At the HSE06-D3(BJ)//r2SCAN+rVV10 level, the reaction GeH3Cl(g) → GeH3* + Cl* (dissociative adsorption) at the two atoms of one dimer (bare Si and bare Si) on silicon (001)-2x1 passivated with chlorine except at the sites involved (cell area 2.36 nm²) (remark: its k-points omit Γ, so the gap may be too wide) shows a calculated E_gap (thin slab, incl. surface states, before reaction) of 1.56 eV, a pre-reaction HOMO level of the slab relative to E_vac of -6.32 eV, an energy of the slab's lowest unoccupied state relative to the vacuum level before reaction of -4.76 eV, a calculated energy gap of the thin slab including surface states at the reaction's saddle point of 1.88 eV and a calculated thin-slab band gap including surface states with the products adsorbed of 2.29 eV.

According to r2SCAN+rVV10, the etch step (*O)2SiF2 + HCOOH(g) → (*O)SiF2(OCHO) + *OH (HCOOH breaking the Si-O back bond; once the site has reacted with 1 HF) on amorphous SiO2 surface with a coverage of 4.1 OH/nm² (attack on the 1.61 Å bond of the Si with pre-reaction bonds to F (1.57, 1.58 Å) and O (1.60, 1.61 Å), in a cell of 1.45 nm²) (remark: one patch of a glass that a learned potential made; one site of one small amorphous model; the surface is metastable, as it has a lower form) has a calculated electronic gap of the starting thin slab model, counting surface states of 6.33 eV, a calculated E_gap (thin slab, incl. surface states, TS) of 6.04 eV and a calculated band gap of the thin slab with adsorbed products, including surface states of 5.82 eV.

According to HSE06-D3(BJ)//r2SCAN+rVV10, the etch step (*N)2SiF2 + HCl(g) → (*N)SiClF2 + *NH (HCl breaking the Si-N back bond; once the site has reacted with 1 HF; the site also has a dative bond to *NH) on a-Si3N4 with 4.3 NH2/nm² and 4.3 NH/nm² (at the Si that starts bonded to F at 1.64, F at 1.68, N at 1.86, N at 1.96 and N at 1.97 Å, whose 1.86 Å bond breaks, 1.16 nm² cell) (remark: one patch of a glass that a learned potential made; one site of one small amorphous model; the surface is metastable, as it has a lower form) has a calculated electronic gap of the starting thin slab model, counting surface states of 4.63 eV, an E_HOMO (slab, before reaction, vs. vacuum) of -5.87 eV and a slab LUMO energy vs. vacuum before the reaction step of -1.24 eV.